Computed values

r2SCAN-D4//ωB97X-D3(BJ) run on gas-phase electron-impact dissociative ionization Pt(CO)3(PH3) + e⁻ → PH3⁺ + Pt(CO)3 + 2e⁻ (remark: not checked against measurements) finished: thermochemical onset at 0 K = 10.42 eV
r2SCAN+rVV10 in VASP run on SiMe3(NMe2) adsorbed on bare GaAs(110), coverage 0.74 per nm², intact (remark: this method missed its lab check) finished: E_ad (negative values indicate attraction to the surface) = -1.07 eV
r2SCAN-D4//ωB97X-D3(BJ) run on dissociative ionization of gaseous GaH(PH3) into Ga(PH3) + H⁺ + 2 e⁻ by electron impact (remark: not checked against measurements) finished: thermochemical onset at 0 K = 16.29 eV
HSE06-D3(BJ)//r2SCAN+rVV10 run on H-terminated Si0.5Ge0.5(100)-(2×1) surface with one H per dimer atom, etch step (*Ge)(*Si)SiF2 + HF(g) + H2O(g) → (*Si)SiF3 + *GeH + H2O(g) (HF breaking the Si-Ge back bond, with H2O as the proton's relay; once the site has reacted with 1 HF), starting site geometry: one Si bound to F (1.60 Å), F (1.60 Å), Si (2.35 Å) and Ge (2.38 Å), cell area: 1.22 nm² (remark: r2SCAN+rVV10 missed its lab check on barriers; a lower path may exist; one random arrangement of the alloy) finished: E_a from the adsorbed state = 1.27 eV, energy of the TS referenced to the separated reactants = 0.54 eV, reverse barrier height referenced to the adsorbed products = 1.46 eV
PBEsol on HSE06 geometries run on monoclinic zirconia, N interstitial, charge +2, spin 1/2, about C1 symmetry, nucleus: Zr with 7 O at 2.02 to 2.26 Å and 1 N at 2.61 Å, 2.61 Å from the atom with the most spin (remark: the isotropic part lacks core polarization) finished: Zr-91 spin-dipolar hyperfine constant A_dip (A∥ = A_iso + 2A_dip) = -1.14 MHz
HSE06 on r2SCAN geometries run on amorphous Ga-Zn oxide (Ga:Zn = 1:2), O atom (bonded to 4 Zn at 1.91 to 2.03 Å), defect-free, quenched sample 2 (remark: such values missed their lab check; a learned potential made the glass) finished: ¹⁷O quadrupolar coupling constant C_Q = 1.30 MHz
r2SCAN on HSE06 geometries run on α-quartz SiO2 (P3221), B on Si's site next to interstitial Cu, charge -1, spin 1/2, about C2 symmetry, nucleus: Cu with 2 O at 2.07 Å and 1 Si at 2.34 Å, part of the defect and with the most spin (remark: not checked against measurements; this charge is never the stable one) finished: ⁶³Cu NQCC (eQV_zz/h) = -28.2 MHz
PBEsol on r2SCAN+rVV10 geometries run on a free-standing (010) film of 6 cation layers cut from polar orthorhombic (Pca21) HfO2, polar axis c, at +1.5% biaxial strain, bare (remark: not checked against measurements; it may have no barrier to the lower form; only metastable) finished: surface energy (mean of both faces, relative to the equally strained crystal) = 1.83 J/m2, energy with respect to strain-free monoclinic bulk (P21/c) = 594.7 meV per cation, vacuum-level difference ΔE_vac between the two sides (absolute value) = 0.00 eV
r²SCAN run on amorphous indium gallium zinc oxide with an atomic ratio of In:Ga:Zn = 2:1:2, O atom (bonded to 3 In and 1 Zn; 3.25 Å from the defect) at interstitial H (charge +1; as a hydroxyl; nearest metals In at 2.6 Å, In at 2.7 Å, Zn at 2.7 Å, Zn at 2.8 Å and Zn at 3.0 Å) (remark: such values missed their lab check; a learned potential made the glass) finished: ¹⁷O quadrupolar coupling constant C_Q = 3.05 MHz, EFG asymmetry parameter η = 0.28
harmonic transition-state theory on r2SCAN+rVV10//rev-vdW-DF2 run on elementary step CH3NHCH2* + * → CH3NHCH* + H* on Mo(110) (remark: the same calculation in rev-vdW-DF2 missed its lab check on barriers) finished: log10 of the forward rate constant in s⁻¹ at 200 °C = 8.5, log10 of the forward rate constant in s⁻¹ at 300 °C = 9.3, log10 of the forward rate constant in s⁻¹ at 400 °C = 9.8, 300 °C reverse rate constant per site at unit coverages, log10(k/s⁻¹) = 4.6
r2SCAN+rVV10 run on bare Ru(0001), pentakis(dimethylamido)tantalum adsorbed on a full inhibitor layer of butanethiol (bound by BuSH → C4H9S* + ½ H2; 5.7 per nm²), less one molecule per cell,, 1.57 nm² cell finished: smallest separation between an Ta atom of the molecule and an H atom of an inhibitor = 3.35 Å, vertical distance of the precursor's Ta above the undisturbed layer's highest heavy atom = 3.0 Å, sum of the Bader net atomic charges over the adsorbed molecule = 0.01 e
HSE06 on r2SCAN geometries run on melt-quenched amorphous InGaZnO4 (quench rate 270 K/ps), Ga atom (neighbours O at 1.82, 1.84 and 1.88 Å; nearest metal Zn at 3.00 Å; 1.6 Å from the defect) with the most spin in its sphere at an O vacancy (charge +1; the missing O was bonded to 1 Ga and 2 Zn; nearest metals Ga at 1.6 Å, Zn at 2.0 Å, Zn at 2.4 Å, Ga at 2.7 Å and Ga at 2.7 Å) (remark: not checked against measurements; a learned potential made the glass; this method's Ga and In couplings were 30 to 70% too small in two measured radicals; the isotropic part lacks core polarization; this form is never the stable one in HSE06) finished: ⁶⁹Ga isotropic hyperfine coupling constant = 1991 MHz, principal value of A(⁶⁹Ga) with the smallest magnitude = 1920 MHz, gallium-69 principal hyperfine parameter A of intermediate magnitude = 1922 MHz, ⁶⁹Ga hyperfine principal value (largest in magnitude) = 2131 MHz
BEEF-vdW on rescaled rev-vdW-DF2 geometries run on O in place of one Ir atom 4.4 Å below the Al/Ir-terminated IrAl(110) surface, O relaxes off the site (remark: the same calculation in rev-vdW-DF2 missed its lab check on pure metals) finished: E_f(O_Ir) referenced to H2O(g) − H2(g) and solid Ir = 2.57 eV
rev-vdW-DF2//r2SCAN+rVV10 run on rearranged OH-terminated amorphous Al2O3 with 1.8 OH/nm² replaced by Cl, reaction OH(surface) + 1/2 Cl2(g) → Cl(surface) + 1/2 O2(g) + 1/2 H2(g), lateral cell area of 1.11 nm² (remark: not checked against measurements; a rebuilt layer, which a real surface needn't reach; one patch of a glass that a learned potential made) finished: average reaction energy from zero to this coverage = 1.49 eV
HSE06 (relaxed in HSE06) run on F on O's site in amorphous In-Zn oxide (In:Zn = 2:1), at an O site originally bonded to Zn at 1.89 Å, Zn at 1.98 Å, In at 2.15 Å, In at 2.18 Å, Fermi level at the conduction band minimum, against ½F2 and ½O2 (remark: a learned potential made the glass; not checked against measurements; one site in one model) finished: formation energy of the defect in the +1 charge state = -1.06 eV, formation energy of the defect in the -1 charge state = 1.17 eV
PBEsol run on a 4-atom Ta cluster on bare Si(100), with buckled dimers (p(2×2)), unreacted with the surface (remark: the same calculation in r2SCAN+rVV10 missed its lab check; an atom lies within the surface; may include a change of the surface itself; the flat form isn't level) finished: energy of the heaped or upright form less the flat-lying form = 1.56 eV
r2SCAN+rVV10 run on HNMe2 adsorbed on fluorinated rutile TiO2(110), with 5.2 terminal F and 5.2 bridging F per nm², coverage 0.87 per nm², intact (remark: the surface is metastable, as it has a lower form) finished: net Bader charge of the adsorbate = 0.29 e, adsorption-induced change in vacuum level, ΔE_vac = -1.21 eV
detailed balance with unit sticking on optB88-vdW//rev-vdW-DF2 run on CH3CHCH2 adsorbate on Si-terminated RhSi(011) with the MnP structure (lattice axes b < a < c) (remark: the same calculation in rev-vdW-DF2 missed its lab check on binding energies) finished: common logarithm of the desorption rate coefficient k_des in s⁻¹ at 200 °C = 7.6, common logarithm of the desorption rate coefficient k_des in s⁻¹ at 300 °C = 9.4, common logarithm of the desorption rate coefficient k_des in s⁻¹ at 400 °C = 10.6
r²SCAN run on amorphous ternary oxide containing indium and zinc in a mole ratio of 5 to 1, In atom (bonded to 5 O; to 6 O without the defect; 2.22 Å from the defect) at an O vacancy (charge +2; the missing O was bonded to 4 In; nearest metals In at 2.1 Å, In at 2.2 Å, In at 2.4 Å, In at 2.8 Å and In at 3.6 Å) (remark: such values missed their lab check, which had only other elements; a learned potential made the glass; the sign means little, as η is near 1) finished: ¹¹⁵In quadrupolar coupling constant C_Q = -236 MHz, EFG asymmetry parameter η = 0.95
r2SCAN+rVV10 on r2SCAN geometries run on added Ga atom in a-InGaZnO4, +3 charge state, average over supercells (remark: not checked against measurements; a learned potential made the glass) finished: ΔE‡ for 10 Å migration from the lowest-energy site = 2.87 eV
r2SCAN+rVV10 run on Ge(100)-(2×1):H with one H bonded to each Ge of every dimer, band of the wag of CH2 bonded to C and N (mixed with the umbrella of CH3 bonded to C; 3 modes per cell) at the reacting site after the step Ge-H* + Hf(NEtMe)4 → Ge-Hf(NEtMe)3* + HNEtMe, lateral cell size 1.3 nm² (remark: the product may have lower forms) finished: harmonic wave number of the lowest-energy mode in the band = 1369 1/cm, position of the band's highest-lying mode in the harmonic approximation = 1377 1/cm
HSE06 on r2SCAN geometries run on non-crystalline In2O3, O atom (bonded to 3 In; to 4 In without the defect; 3.28 Å from the defect) at an O vacancy (charge 0; the missing O was bonded to 4 In; nearest metals In at 1.8 Å, In at 2.0 Å, In at 2.6 Å, In at 3.0 Å and In at 3.7 Å) (remark: such values missed their lab check; a learned potential made the glass; it may ionize in a larger cell) finished: ¹⁷O quadrupolar coupling constant C_Q = 4.24 MHz
r²SCAN run on interstitial O2 in a-InGaZnO with In:Ga:Zn = 5:1:6, site: beside a void, form at q = 0: triplet O2, metal bonds: none on either O (remark: a learned potential made the glass; not checked against measurements, and a related check on crystals missed; one site in one model; includes a lasting rearrangement of the glass) finished: (0/2-) transition level below the conduction band = 0.39 eV, (1-/2-) double acceptor level below the conduction band = 0.34 eV
rev-vdW-DF2//r2SCAN+rVV10 run on monolayer MoS2, after adsorbing 8.6 H per nm², removal of one surface atom as H2S(g), 1.40 nm² cell (remark: not checked against measurements; a rebuilt layer, which a real surface needn't reach; an upper bound) finished: lowest-energy removal cost among the sites examined, any ligands taken off the surface = -0.32 eV
scalar-relativistic r2SCAN run on pair of neutral Ru and Xe atoms in vacuum, energetically most favorable electronic state identified finished: HOMO eigenvalue at an interatomic distance of 1.4 Å = -5.45 eV, HOMO eigenvalue at an interatomic distance of 1.5 Å = -4.81 eV, HOMO eigenvalue at an interatomic distance of 1.6 Å = -4.32 eV, HOMO eigenvalue at an interatomic distance of 1.8 Å = -4.30 eV, HOMO eigenvalue at an interatomic distance of 2 Å = -4.10 eV, HOMO eigenvalue at an interatomic distance of 2.2 Å = -3.81 eV
rev-vdW-DF2//r2SCAN+rVV10 run on initially clean w-ZnO(10-10) after exchanging 1.5 O per nm² for 2 Cl each, reaction O(surface) + 2 HCl(g) → 2 Cl(surface) + H2O(g), lateral cell area of 1.34 nm² (remark: not checked against measurements) finished: average reaction energy from zero to this coverage = -2.23 eV, average reaction energy from 0.7 per nm² to this coverage = -2.20 eV
RPBE-D3//r2SCAN+rVV10 run on GaMe3 adsorbed on fluorinated rutile SnO2(110), with 4.7 terminal F and 4.7 bridging F per nm², coverage 0.78 per nm², intact (remark: not checked against measurements; partly dissociated, with a bond stretched by over 18%; the gap nearly closes, so it's sensitive to the cell and method; depends on the slab's thickness; at best metastable, as a reacted form is lower in r2SCAN+rVV10) finished: E_ad (negative values indicate attraction to the surface) = -1.08 eV
r2SCAN+rVV10 run on one Fe atom on free-standing pristine hexagonal bilayer SiO2, at the transition state for passing through finished: out-of-plane distance from the centre plane of the sheet = 2.13 Å, Q_B(Fe) = 0.26 e, atomic moment of iron by Hirshfeld analysis = 3.55 μ_B, net magnetic moment (spin) = 4 μ_B, nearest-neighbour Fe–O distance = 2.48 Å, nearest-neighbour Fe–Si distance = 2.98 Å
RPBE//rev-vdW-DF2 run on CH2C(O)CCO/Ir(211) adsorption system (remark: the same calculation in rev-vdW-DF2 missed its lab check) finished: ΔE_f (vs. CH4(g), H2O(g), H2(g)) = 6.42 eV
PBEsol run on SrTiO3 (perovskite, 4 f.u. cell, 1 Ba in place of Sr), (111) film clamped to the lattice of SrRuO3, space group Pm, pseudocubic axes a ≤ b ≤ c, single domain at 0 K and fixed strain (remark: the same calculation in r2SCAN+rVV10 missed its lab check; functionals disagree on how polar it is; for one orientation of the dopants; seems to include a switch that may be irreversible; the cell is polar, so this may be a frozen ferroelectric's response; r2SCAN+rVV10 missed a lab check of how strain shifts anatase's soft mode; omits the quantum motion that keeps real SrTiO3 non-polar) finished: out-of-plane polarization change ΔP_⊥ under a field of 1 MV/cm applied in the softer sense = 55.57 μC cm⁻², out-of-plane energy storage density at 1 MV/cm (softer polarity) = 3.43 J/cm³
CCSD(T)//ωB97X-D3(BJ) run on gaseous CuO2, name: copper dioxide (remark: not checked against measurements) finished: vertical detachment energy of the anion = 3.54 eV
r²SCAN run on amorphous Ga-Zn oxide (Ga:Zn = 5:1), O atom (bonded to 2 Ga and 1 Zn; 3.93 Å from the defect) at an O vacancy (charge +2; the missing O was bonded to 3 Ga and 1 Zn; nearest metals Ga at 2.1 Å, Ga at 2.3 Å, Ga at 2.8 Å, Zn at 2.9 Å and Ga at 3.1 Å) (remark: not checked against measurements; a learned potential made the glass; includes a lasting rearrangement of the glass; without the cell's charged background, about 0.2 eV higher per unit of positive charge; with the core hole its sign may differ) finished: ΔE_B(O 1s, initial state) with respect to the pristine-film O average = -0.11 eV, change in the atom's initial-state O 1s binding energy on introducing the defect = 0.11 eV